Simulation summary

orthorhombic In8P6AsSb in Amm2, No. 38, neutral V_In defect (next to 1 As, 2 P and 1 Sb), cell size N_atoms = 32 by DD-RSH-CAM (remark: doubtful: the step to a band edge, which was taken from another method's bands, may not hold here) => calculated gap between filled and empty levels 0.000 eV
orthorhombic In6P2As3Sb in Pmm2, No. 25, neutral V_In defect (site 4 of 4), cell size N_atoms = 24 by GGA-PBEsol => calculated gap between filled and empty levels 0.000 eV
tetragonal potassium bromoplatinite (K2PtBr4) in P4/mmm, No. 123, Se_Br defect, 1 out of 16 by r²SCAN => calculated gap between filled and empty levels 0.558 eV
triclinic In7P2Sb5 in P1, No. 1 by r²SCAN+D3(BJ)-ATM => calculated gap between filled and empty levels 0.067 eV
PtN2O2 in R-3m, Au substituting for Pt, 1 in 7 by DD-RSH-CAM => calculated gap between filled and empty levels 2.208 eV, net spin moment of the cell 1 μB, largest spin moment on one atom 0.272 μB
CsCl-type BeTi, neutral V_Be defect, cell size N_atoms = 64 by LDA => calculated gap between filled and empty levels 0.000 eV
alpha-Sr2CuB2O6, neutral Cu_Sr defect, cell size N_atoms = 44 by DSH => calculated gap between filled and empty levels 6.169 eV, net spin moment of the cell 5 μB, largest spin moment on one atom 0.894 μB
double perovskite LiLa2MoO6, neutral V_O defect (site 3 of 3), cell size N_atoms = 40 by r²SCAN50 => calculated gap between filled and empty levels 4.520 eV, net spin moment of the cell 6 μB, largest spin moment on one atom 1.348 μB
tetragonal ordered Mg0.5Zn0.5O in I-42d, No. 122, Mn_Zn defect, biaxial ε_∥ = +0.75% on (001), doping level 1/8 by SCAN => calculated gap between filled and empty levels 0.983 eV
trigonal Ba3Mg2Cu2Sb4 in P-3m1, No. 164, Rb_Ba defect (12-fold site), 1 out of 12 by MS-B86bl => calculated gap between filled and empty levels 0.000 eV
In5Ga2As7 in R3m, Ge substituting for Ga (site 1 of 2), 25% Ge by r²SCAN+rVV10 => calculated gap between filled and empty levels 0.000 eV
orthorhombic selenium monosulfide (SeS) in P212121, No. 19, P_S defect (site 2 of 2), 1 out of 16 by DD-r²SCANH => calculated gap between filled and empty levels 1.336 eV, net spin moment of the cell 1 μB, largest spin moment on one atom 0.306 μB
rhombohedral Sc3InS6 in R3, No. 146, As_S defect (site 2 of 2), 1 out of 24 by GGA-PBEsol => calculated gap between filled and empty levels 0.314 eV
tetragonal HfSe in I41md, No. 109, Bi_Hf defect, 1 out of 18 by mBEEF (remark: doubtful: the moment doesn't fit the electron count, so bands are partly filled on this k-mesh) => calculated gap between filled and empty levels 0.000 eV
cubic mercury(II) telluride (HgTe) in F-43m, No. 216 by AM05 => calculated gap between filled and empty levels 0.000 eV
tetragonal MgAg2SnSe4 in I-42m, No. 121, In_Sn defect, 1 out of 4 by rev-vdW-DF2 => calculated gap between filled and empty levels 0.000 eV
trigonal Sn3SeTe2 in P-3m1, No. 164 by HSE06 => calculated gap between filled and empty levels 0.000 eV
chalcopyrite CuInSe2 in I-42d, Ni substituting for Cu, 1 in 8 by GAM => calculated gap between filled and empty levels 0.000 eV
orthorhombic magnesium tetraboride (MgB4) in Pnma, No. 62, Cr_Mg defect, 1 out of 8 by B3LYP (remark: doubtful: a hybrid seldom loses a moment, so this one has probably kept a false state from its start) => calculated gap between filled and empty levels 0.000 eV, net spin moment of the cell 0.000 μB, largest spin moment on one atom 0.049 μB
monoclinic LiFeAl2O6 in C2/m, No. 12, Ru_Fe defect, 1 out of 5 by N12 (remark: not the ground state; doubtful: the moment doesn't fit the electron count, so bands are partly filled on this k-mesh) => calculated gap between filled and empty levels 0.000 eV
cubic Sr3NBi in Pm-3m, No. 221, Ge_N defect, 1 out of 7 by HSE06 => calculated gap between filled and empty levels 0.000 eV
cubic ordered Mg0.25Hg0.75Te in P-43m, No. 215, Ga_Hg defect, 1 out of 12 by PBEsol+D3(BJ) => calculated gap between filled and empty levels 0.000 eV
hexagonal tungsten(IV) selenide (WSe2) in P-6m2, No. 187, Bi_W defect (site 1 of 3), 1 out of 12 by GGA-PBEsol => calculated gap between filled and empty levels 0.000 eV
diaboleite (H4Pb2CuO4Cl2), Se_Cl defect (1-fold site), 1 out of 4 by WC => calculated gap between filled and empty levels 0.000 eV